DFT results

Calculations on CH$_3$N(CH$_3$)CH$_2$CH$_2$NCH$_3$_ads → CH$_3$N(CH$_3$)CH$_2$CH$_2$NCH$_2$_ads + H_ads on aluminum-terminated Ni$_2$Al$_3$(10$\bar{1}$1) with optB88-vdW//rev-vdW-DF2 (remark: not checked against measurements) yield a reaction energy at infinite separation of the adsorbed species of -0.21 eV.

Calculations on an O atom (bonded to 3 In at 2.09 to 2.15 Å) in a-In$_2$O$_3$ (quenched sample no. 5, free of defects) with r²SCAN with semicore states (remark: such values missed their lab check; a learned potential made the glass) yield a C_Q (e²qQ/h) of ¹⁷O of 4.55 MHz.

Calculations on the reaction O-Ni(acac)* + NH3 → O-Ni(NH2)* + Hacac (co-reactant's ligand exchange; following O-H* + Ni(acac)2 → O-Ni(acac)* + Hacac; the grafted Ni is bonded to one O and one OH of the surface) on α-cristobalite SiO$_2$(101) with single silanols (one OH per surface Si) at 4.9 per nm² (in-plane supercell area 1.63 nm²) with HSE06-D3(BJ)//r²SCAN+rVV10 (remark: not checked against measurements) yield an adsorption energy before reaction (negative if bound) of -0.83 eV and an energy of the separated products relative to the separated reactants, at the best site found of 1.45 eV.

Calculations on a C atom (bonded to 3 H and Si; one of 3 alike) of intact adsorbed SiMe3(OMe) on ($\bar{1}$11)-oriented monoclinic ZrO$_2$ after surface hydroxylation (4.5 × 10¹⁴ OH/cm² in bridging sites) (areal coverage of 0.75 per square nanometer) with r²SCAN ΔSCF on r²SCAN+rVV10 geometries (remark: its lab check passed, but had no case like this; a bond of the surface opens) yield a C 1s BE (vs. E$_{vac}$ of the adsorbate-free surface, one-point calibration to experiment) of 289.55 eV.

Calculations on a Ga atom (bonded to 5 O; 2.03 Å from the defect) at an O vacancy holding one H (charge +1; as H on metal; the missing O was bonded to 3 Ga; nearest metals Ga at 1.8 Å, Ga at 1.8 Å, Ga at 2.0 Å, Zn at 2.9 Å and Ga at 3.0 Å) in amorphous oxide of Ga and Zn in the atomic ratio 5:1 with LAK on r²SCAN geometries (remark: such values missed their lab check; a learned potential made the glass) yield a quadrupole interaction constant C_Q of the ⁷¹Ga nucleus of -15.2 MHz.

Calculations on an O atom (bonded to 1 In, 1 Ga and 1 Zn; 3.43 Å from the defect) at an O vacancy holding two H (charge 0; as two H on metals; the missing O was bonded to 2 In and 1 Ga; nearest metals Ga at 1.8 Å, In at 2.1 Å, In at 2.5 Å, Ga at 3.0 Å and Zn at 3.0 Å) in amorphous In-Ga-Zn oxide (In:Ga:Zn = 2:3:1) with DFT-r2SCAN (remark: such values missed their lab check; a learned potential made the glass) yield a C_Q (e²qQ/h) of ¹⁷O of -5.32 MHz and an EFG asymmetry parameter η of 0.82.

With r²SCAN+rVV10, we obtain for SiH2(NEt2)2 adsorbed on fluorinated bixbyite Y2O3(111), with 3.1 bridging F per nm² (associative (non-dissociative) adsorption at 0.52 nm⁻²) a shortest adsorbate–surface N–Y distance of 2.66 Å, a shortest adsorbate–surface H–Y distance of 2.37 Å, a shortest adsorbate–surface Si–O distance of 1.73 Å, a largest Si-N bond length change upon adsorption of 0.128 Å, a largest Si-H bond length change upon adsorption of 0.083 Å and a largest C-N bond length change upon adsorption of 0.026 Å.

Calculations on the reaction Al(N(CH3)2)3* → Al(N(CH3)2)2* + N(CH3)2* on Al-terminated RuAl(100) precovered with 16.1 O per nm² (1.61 nm² cell) with RPBE//rev-vdW-DF2 (remark: the surface itself rearranges; counts from the reactant's rearranged layer; the top may be too high, as its layer is in a higher form than the reactant's; may include a further rebuilding of the surface; only an estimate, as no saddle converged) yield a transition-state destabilisation relative to the clean surface, both energies referenced to the gas (positive = less stable) of 0.48 eV.